Calculations on Ni2ZnAl (space group P4/mmm, #123) with r2SCAN yield a resistivity times mean free path along worst axis of 7.79 ×10⁻¹⁶ Ω m².

Calculations on Y3CuIn5 (space group P-62m, #189) with r2SCAN yield a resistivity times mean free path along worst axis of 33.3 ×10⁻¹⁶ Ω m².

With r2SCAN, we obtain for LaZn2In2 (space group I4/mmm) a resistivity times mean free path along worst axis of 28.8 ×10⁻¹⁶ Ω m².

With r²SCAN+rVV10, we obtain for SrZrTe4 (space group Cmcm, #63) a resistivity times mean free path along worst axis of 124 ×10⁻¹⁶ Ω m².